{"compound": "LaIr4B4", "space_group": "P42/n", "system": "neutral Ir vacancy (V_Ir), 36-atom cell", "method": "GGA-PBEsol", "average DOS within approximately ±0.4 eV of the Fermi level [states/eV per atom]": 0.345}
{"compound": "GaAlS3", "space_group": "Pnma", "system": "(010) surface plane, 7.1 Å film", "method": "DFT-LDA", "remark": "doubtful: it includes the strain energy of another functional's geometry", "specific surface energy [J m-2]": 0.67}
{"compound": "TlCuMnSe2", "space_group": "I-4m2", "system": "neutral antisite Mn on the Cu sublattice (Mn_Cu), 25-atom cell", "method": "r2SCAN meta-GGA", "remark": "not the ground state", "M_tot per cell [Bohr magnetons]": 29, "largest on-site spin moment [Bohr magnetons]": 4.309}
{"compound": "GaAl5", "space_group": "P-6m2", "system": "(11-20) surface plane, 4.3 Å film", "method": "r2SCAN meta-GGA", "specific surface energy [J m-2]": 0.95}
{"compound": "RuCu3Zn4", "space_group": "P4/mmm", "system": "Al-for-Zn substitution (Al_Zn), 1 in 16", "method": "rev-vdW-DF2", "average DOS within approximately ±0.4 eV of the Fermi level [states/eV per atom]": 0.375}
{"compound": "BeCN2", "space_group": "I-4m2", "system": "(100) surface plane, 11.8 Å film", "method": "WC", "remark": "doubtful: it includes the strain energy of another functional's geometry", "specific surface energy [J m-2]": 0.48}
{"compound": "MoRu2Co", "space_group": "P-6m2", "method": "PET-OMat-S (machine-learned potential)", "compression modulus [GPa]": 227}
{"compound": "D022 VAl3", "system": "Zr-for-Al substitution (Zr_Al) (site 2 of 2), 6.67% Zr", "method": "r2SCAN meta-GGA", "lattice constant a [Å]": 3.801, "c-axis lattice parameter [Å]": 8.334, "average bond length at the dopant site (12 nearest neighbors) [Å]": 2.816, "relative change in volume per atom [%]": 4.198}